* C2H7N3O2 [P-1]: PET-OMAD-S+D3(BJ) (machine-learned potential) min. optical phonon freq. at Γ (imag. as negative) 70.54 cm-1
* calcium lanthanum cobalt oxide CaLa₂CoO₆ [R3̄]: r²SCAN min. optical phonon freq. at Γ (imag. as negative) 105.2 cm-1
* In₂GaPAs₂ [Pm]: PET-OMAD-S (machine-learned potential) min. optical phonon freq. at Γ (imag. as negative) 39.17 cm-1
* SnMgSSe, sheet, +0.75% biaxial strain in its plane: r²SCAN min. optical phonon freq. at Γ (imag. as negative) 32.49 cm-1